When Zr(10-10) on GdNbO4(010) is calculated with r²SCAN+rVV10 (remark: this method failed a lab check: work of separation), the work of separation (WoS) is 2.14 J/m2. We ran r²SCAN+rVV10 on Sm(0001) on SrSb2O6(11-20) (remark: this method failed a lab check: work of separation) and found that its work of separation (WoS) is 5.70 J/m2. We ran r²SCAN+rVV10 on CaAl4O7(100) on Ba2ZnO3(001) and found that its work of separation (WoS) is 1.51 J/m2, its d_min (film–substrate) is 1.72 angstrom and its interface dipole is 0.70 eV. We ran r²SCAN+rVV10 on TiIr3(110) on SiGe(110) (remark: this method failed a lab check: work of separation) and found that its work of separation (WoS) is 4.52 J/m2. We ran r²SCAN+rVV10 on CrB4(001) on CaZn2As2(0001) (remark: this method failed a lab check: work of separation) and found that its work of separation (WoS) is 1.72 J/m2. When Pm-3m TiTc(111) on Fm-3m Au(111) is calculated with r²SCAN+rVV10, the work of separation (WoS) is 3.58 J/m2, the d_min (film–substrate) is 2.62 angstrom and the contact potential difference is -1.41 eV. When Na2Te(110) on zinc-blende BN(110) is calculated with r²SCAN+rVV10, the work of separation (WoS) is 0.55 J/m2, the d_min (film–substrate) is 2.45 angstrom and the interface dipole is -1.14 eV. When InAs(110) on cubic ZrO2(110) is calculated with r²SCAN+rVV10, the work of separation (WoS) is 0.86 J/m2, the d_min (film–substrate) is 2.06 angstrom and the interface dipole is 1.50 eV. When In(101) on NiTiO3(0001) is calculated with r²SCAN+rVV10 (remark: this method failed a lab check: work of separation), the work of separation (WoS) is 1.06 J/m2. We ran r²SCAN+rVV10 on P4/mmm CoPt(100) on P6422 TaSi2(10-10) and found that its work of separation (WoS) is 5.06 J/m2, its d_min (film–substrate) is 2.45 angstrom and its contact potential difference is 0.91 eV. We ran r²SCAN+rVV10 on AlP(110) on AlAs(110) and found that its interfacial separation energy per unit area is 2.11 J/m2, its closest approach of atoms across the junction is 2.38 angstrom and its interface dipole is 0.01 eV. When the Pd(111)/BaSO4(001) interface is calculated with r²SCAN+rVV10 (remark: this method failed a lab check: a work of adhesion's change between two substrates), the interfacial cleavage energy is 0.57 J/m2, the adhesion work (no more than twice the surface energy of the metal) is 0.57 J/m2 and the equilibrium wetting angle θeq is 134 °.